the aqueous cleavage of the Ge-Si bond of Ge(SiH3)(OH)2-SiH3 (a cluster model of SiGe) by HF, 3 further explicit waters, etchant at 1 mol/L, associative path / r2SCAN-D4/SMD//B3LYP-D4 (remark: this method missed its lab check; ωB97M-V's barriers for Ge and SiGe are far above those from measured etch rates) / Gibbs energy of activation at 25 °C taken as the largest increase from the reactants or any preceding minimum: 142.8 kJ mol⁻¹ / log10 of the pseudo-first-order Eyring rate constant per bond in s⁻¹ at 25 °C and 1 mol/L etchant: -12.2
the aqueous cleavage of the Si-O bond of Si(OH)3-OPO(OH)2 (a cluster model of phosphosilicate glass) by HF, 3 further explicit waters, etchant at 1 mol/L, associative path / DLPNO-CCSD(T)/CBS//B3LYP-D4 plus ωB97M-V/SMD solvation (remark: this method missed its lab check) / Gibbs energy of activation at 25 °C taken as the largest increase from the reactants or any preceding minimum: 36.7 kJ mol⁻¹ / log10 of the pseudo-first-order Eyring rate constant per bond in s⁻¹ at 25 °C and 1 mol/L etchant: 6.4
aqueous cleavage of the Ti-N bond of Ti(NH2)3-NHTi(NH2)3 (a cluster model of a nitrogen-rich nitride of Ti) by HO2⁻ (keeping its O-O bond), 3 further explicit waters, etchant at 1 mol/L, direct path with no adduct / r2SCAN-D4/SMD//B3LYP-D4 (remark: this method missed its lab check; the metal has fewer neighbors than in many solids, so may react far more easily than its film; the metal may hold too few waters; ωB97M-V's barriers on metals are below measured ones; forms with a further bridge, which can be much lower, were left out) / Gibbs energy of activation at 25 °C taken as the largest increase from the reactants or any preceding minimum: 19.9 kJ mol⁻¹ / log10 of the pseudo-first-order Eyring rate constant per bond in s⁻¹ at 25 °C and 1 mol/L etchant: 9.3
the aqueous cleavage of the Si-N bond of Si(OH)2-NH in the ring Si(OH)2NH(SiH2NH)3 (a cluster model of silicon nitride) by acid hydrolysis with H3O⁺, 3 further explicit waters, etchant at 1 mol/L, an alternative to the lowest path found, associative path / r2SCAN-D4/SMD//B3LYP-D4 (remark: this method missed its lab check; ωB97M-V's Si-N barriers are far below those from measured etch rates) / Gibbs energy of activation at 25 °C taken as the largest increase from the reactants or any preceding minimum: 54.6 kJ mol⁻¹
aqueous cleavage of the Si-Ge bond of Si(OSiH3)2(GeH3)-GeH3 (a cluster model of SiGe under its native oxide) by F⁻, 3 further explicit waters, etchant at 1 mol/L, associative path / PBE0-D3(BJ)/SMD//B3LYP-D4 (remark: this method missed its lab check; rough, as its top isn't a saddle; ωB97M-V's barriers for Ge and SiGe are far above those from measured etch rates) / Gibbs energy of activation at 25 °C taken as the largest increase from the reactants or any preceding minimum: 51.7 kJ mol⁻¹ / log10 of the pseudo-first-order Eyring rate constant per bond in s⁻¹ at 25 °C and 1 mol/L etchant: 3.7
the aqueous cleavage of the Si-O bond of Si(CH3)3-OSi(OH)3 (a cluster model of a silylated oxide or low-k film) by H2F3⁻, 3 further explicit waters, etchant at 1 mol/L, direct path with no adduct / ωB97M-V/C-PCM//B3LYP-D4 (remark: this method missed its lab check) / Gibbs energy of activation at 25 °C taken as the largest increase from the reactants or any preceding minimum: 86.5 kJ mol⁻¹ / log10 of the pseudo-first-order Eyring rate constant per bond in s⁻¹ at 25 °C and 1 mol/L etchant: -2.4
aqueous-phase Ge–Ge cleavage reaction of GeH2(GeH3)-GeH3 (a cluster model for Ge) with H3PO4, 3 further explicit waters, etchant at 1 mol/L, direct path with no adduct / r2SCAN-D4/SMD//B3LYP-D4 (remark: this method missed its lab check; ωB97M-V's barriers for Ge and SiGe are far above those from measured etch rates) / Gibbs energy of activation at 25 °C taken as the largest increase from the reactants or any preceding minimum: 166.1 kJ mol⁻¹ / log10 of the pseudo-first-order Eyring rate constant per bond in s⁻¹ at 25 °C and 1 mol/L etchant: -16.3
the aqueous cleavage of the Si-O bond of Si(OH)3-OGe(OH)3 (a cluster model of SiGe's oxide) by water, 3 further explicit waters, in pure water, associative path / ωB97M-V/C-PCM//B3LYP-D4 (remark: this method missed its lab check) / Gibbs energy of activation at 25 °C taken as the largest increase from the reactants or any preceding minimum: 85.9 kJ mol⁻¹ / decadic logarithm of the Eyring–Polanyi rate per bond in s⁻¹ at 25 °C in neat water: -2.3
Si–N bond rupture upon H3PO4 attack on the silicon nitride model compound Si(NH2)F2-NHSiH3 in aqueous media, 3 further explicit waters, etchant at 1 mol/L, associative path / PBE0-D3(BJ)/SMD//B3LYP-D4 (remark: this method missed its lab check; probably overstates the barrier, as another protonated group would leave first; ωB97M-V's Si-N barriers are far below those from measured etch rates) / Gibbs energy of activation at 25 °C taken as the largest increase from the reactants or any preceding minimum: 41.7 kJ mol⁻¹ / log10 of the pseudo-first-order Eyring rate constant per bond in s⁻¹ at 25 °C and 1 mol/L etchant: 5.5
aqueous-phase reaction of the [B(OH)F2-F]⁻ anion with water to break the B-F bond, 3 further explicit waters, in pure water, dissociative path / DLPNO-CCSD(T)/CBS//B3LYP-D4 plus ωB97M-V/SMD solvation (remark: this method missed its lab check; rough, as its top isn't a saddle) / Gibbs energy of activation at 25 °C taken as the largest increase from the reactants or any preceding minimum: 95.0 kJ mol⁻¹ / decadic logarithm of the Eyring–Polanyi rate per bond in s⁻¹ at 25 °C in neat water: -3.8
oxidative attack of H2O2 on the Si–Ge bond of the SiH3–GeH3 cluster model of SiGe in water, 3 further explicit waters, etchant at 1 mol/L, multistep oxidation / LC-ωPBE-D3(BJ)/SMD//B3LYP-D4 (remark: this method missed its lab check; ωB97M-V's barriers for Ge and SiGe are far above those from measured etch rates) / Gibbs energy of activation at 25 °C taken as the largest increase from the reactants or any preceding minimum: 156.3 kJ mol⁻¹ / log10 of the pseudo-first-order Eyring rate constant per bond in s⁻¹ at 25 °C and 1 mol/L etchant: -14.6
the aqueous cleavage of the Si-N bond of Si(NH2)3-N(SiH3)2 (a cluster model of silicon nitride) by HF2⁻, 3 further explicit waters, etchant at 1 mol/L, an alternative to the lowest path found, associative path / ωB97M-V/C-PCM//B3LYP-D4 (remark: this method missed its lab check; ωB97M-V's Si-N barriers are far below those from measured etch rates) / Gibbs energy of activation at 25 °C taken as the largest increase from the reactants or any preceding minimum: 84.9 kJ mol⁻¹